Compound, Space group, Case, Functional, Remark, Result
Sc_i in amorphous SiO2, -, E_F = E_CBM − E_g/2, HSE06 on r2SCAN geometries, not checked against measurements; a learned potential made the glass, minimum-energy charge state q 1 e
interstitial Mo atom in a-SiOₓ (x = 1.5), -, E_F = E_CBM − E_g/2, r2SCAN+rVV10 on r2SCAN geometries, not checked against measurements; the glass is a bond-switching model; no lower charge was tried, minimum-energy charge state q 0.00 e
an extra In atom in fluorosilicate glass (SiOF) with 7% F, -, Fermi level at mid-gap, DD-PBE0 on r2SCAN geometries, not checked against measurements; the glass is a bond-switching model, minimum-energy charge state q 1 e
Mo_i in amorphous Ga2O3, -, E_F = E_CBM − E_g/2, HSE06 on r2SCAN geometries, not checked against measurements; a learned potential made the glass; a higher charge may be more stable, minimum-energy charge state q 4 e
GaN, P63mc, "Sn on Ga's site at the threading mixed (a+c) dislocation, Burgers vector 1/3⟨11-23⟩, line along [0001], glide plane (1-100), lowest core structure found, one defect per 10.4 Å of line", HSE06 on r2SCAN geometries, not checked against measurements, "equilibrium charge state q at the dislocation core for E_F = E_VBM + E_g/2 1 e; lowest-formation-energy charge state in the bulk crystal, E_F at midgap 1 e; charge transition level ε(+1/-1) at the dislocation core, relative to the bulk VBM 2.12 eV"
added lithium atom in densified amorphous SiO2, -, E_F = E_CBM − E_g/2, HSE06 on r2SCAN geometries, not checked against measurements; the glass is a bond-switching model, minimum-energy charge state q 1 e
interstitial Cu in organosilicate glass (SiCOH) with a CH3/Si ratio of 2/3, -, E_F = E_CBM − E_g/2, DFT (r2SCAN), not checked against measurements; the glass is a bond-switching model, minimum-energy charge state q 1 e
an extra Y atom in organosilicate glass (SiCOH) with two methyl groups to three Si, -, Fermi level at mid-gap, PBEsol on r2SCAN geometries, not checked against measurements; the glass is a bond-switching model; a higher charge may be more stable, minimum-energy charge state q 1 e
K atom added to borophosphosilicate glass (3 B : 2 P : 14 Si), -, E_F = E_CBM − E_g/2, DD-PBE0 on r2SCAN geometries, not checked against measurements; the glass is a bond-switching model, minimum-energy charge state q 1 e
an extra Mg atom in organosilicate glass (SiCOH) with one methyl group to three Si, -, Fermi level at mid-gap, r2SCAN+rVV10 on r2SCAN geometries, not checked against measurements; the glass is a bond-switching model, minimum-energy charge state q 2 e
an extra Ni atom in amorphous CaMgSi2O6, -, Fermi level at mid-gap, DFT (r2SCAN), not checked against measurements; a learned potential made the glass, minimum-energy charge state q 1 e
Na_i in amorphous Si3N4, -, E_F = E_CBM − E_g/2, r2SCAN+rVV10 on r2SCAN geometries, not checked against measurements; a learned potential made the glass; the guest binds to a flaw of the glass in some cells, minimum-energy charge state q 1 e
Ru_i in amorphous La2Si2O7, -, E_F = E_CBM − E_g/2, DD-PBE0 on r2SCAN geometries, not checked against measurements; a learned potential made the glass, minimum-energy charge state q 2 e
an extra Ru atom in amorphous Ga2O3, -, Fermi level at mid-gap, PBEsol on r2SCAN geometries, not checked against measurements; a learned potential made the glass, minimum-energy charge state q 3 e
"an extra K atom in hydrogenated amorphous silicon, with 10% H", -, Fermi level at mid-gap, DD-PBE0 on r2SCAN geometries, not checked against measurements; a learned potential made the glass, minimum-energy charge state q 1 e
an extra La atom in amorphous silicon oxycarbide with 9% C and no H, -, Fermi level at mid-gap, DD-PBE0 on r2SCAN geometries, not checked against measurements; the glass is a bond-switching model, minimum-energy charge state q 1 e
an extra Ir atom in amorphous SiO2, -, Fermi level at mid-gap, DD-PBE0 on r2SCAN geometries, not checked against measurements; a learned potential made the glass, minimum-energy charge state q 1 e
an extra Al atom in amorphous ZrO2, -, Fermi level at mid-gap, DD-PBE0 on r2SCAN geometries, not checked against measurements; a learned potential made the glass, minimum-energy charge state q 3 e
silicon carbide, P63mc, "substitutional Al on the Si site at the C core of the basal 30° Shockley partial dislocation, 4H polytype, Burgers vector 1/3⟨1-100⟩, line along ⟨11-20⟩, glide plane (0001), core structure: glide set, with its core atoms paired along the line, one defect per 12.3 Å of line", HSE06 on r2SCAN geometries, not checked against measurements, "equilibrium charge state q at the dislocation core for E_F = E_VBM + E_g/2 -1 e; lowest-formation-energy charge state in the bulk crystal, E_F at midgap -1 e; charge transition level ε(0/-1) at the dislocation core, relative to the bulk VBM 0.60 eV"
an extra Rb atom in hydrogenated amorphous silicon nitride (SiN:H) with 20% H, -, Fermi level at mid-gap, DD-PBE0 on r2SCAN geometries, not checked against measurements; the glass is a bond-switching model; the guest binds to a flaw of the glass in some cells, minimum-energy charge state q 1 e
Na_i in amorphous SiO2, -, E_F = E_CBM − E_g/2, DFT (r2SCAN), not checked against measurements; a learned potential made the glass, minimum-energy charge state q 1 e
"interstitial Na in PSG, P/Si = 0.125", -, E_F = E_CBM − E_g/2, PBEsol on r2SCAN geometries, not checked against measurements; the glass is a bond-switching model, minimum-energy charge state q 1 e
interstitial Ru in organosilicate glass (SiCOH) with a CH3/Si ratio of 2/3, -, E_F = E_CBM − E_g/2, DFT (r2SCAN), not checked against measurements; the glass is a bond-switching model, minimum-energy charge state q 0.00 e
single In interstitial in bond-switching amorphous SiO2 of ordinary density, -, E_F = E_CBM − E_g/2, r2SCAN+rVV10 on r2SCAN geometries, not checked against measurements; the glass is a bond-switching model, minimum-energy charge state q 1 e
one Tl interstitial in carbon-doped oxide (SiCOH) with one in four bridges being CH2, -, E_F = E_CBM − E_g/2, r2SCAN+rVV10 on r2SCAN geometries, not checked against measurements; the glass is a bond-switching model, minimum-energy charge state q 1 e
Ge, Fd-3m, "interstitial Cl at the 90° Shockley partial, Burgers vector 1/6⟨112⟩, line along ⟨110⟩, glide plane (111), core structure: glide set, with the double-period reconstruction, one defect per 16.1 Å of line", HSE06 on r2SCAN geometries, not checked against measurements; an electronic state is unsure, "equilibrium charge state q at the dislocation core for E_F = E_VBM + E_g/2 -1 e; lowest-formation-energy charge state in the bulk crystal, E_F at midgap 1 e; charge transition level ε(+1/-1) at the dislocation core, relative to the bulk VBM 0.35 eV"
interstitial Ba in organosilicate glass (SiCOH) with a CH3/Si ratio of 2/3, -, E_F = E_CBM − E_g/2, r2SCAN+rVV10 on r2SCAN geometries, not checked against measurements; the glass is a bond-switching model, minimum-energy charge state q 2 e
an extra K atom in fluorosilicate glass (SiOF) with 7% F, -, Fermi level at mid-gap, r2SCAN+rVV10 on r2SCAN geometries, not checked against measurements; the glass is a bond-switching model, minimum-energy charge state q 1 e
Li_i in amorphous Zr2Al2O7, -, E_F = E_CBM − E_g/2, DFT (r2SCAN), not checked against measurements; a learned potential made the glass, minimum-energy charge state q 1 e
an extra La atom in hydrogenated amorphous silicon nitride (SiN:H) with 20% H, -, Fermi level at mid-gap, r2SCAN+rVV10 on r2SCAN geometries, not checked against measurements; the glass is a bond-switching model; the guest binds to a flaw of the glass in some cells, minimum-energy charge state q 1 e
an extra Mo atom in amorphous GeO2, -, Fermi level at mid-gap, DD-PBE0 on r2SCAN geometries, not checked against measurements; a learned potential made the glass; a higher charge may be more stable; this method may prefer other sites, minimum-energy charge state q 2 e
"aluminum interstitial in hydrogenated SiCN glass, 21 at.% hydrogen", -, E_F = E_CBM − E_g/2, PBEsol on r2SCAN geometries, not checked against measurements; the glass is a bond-switching model; no lower charge was tried; the guest binds to a flaw of the glass in some cells; an electronic state is unsure, minimum-energy charge state q 0.00 e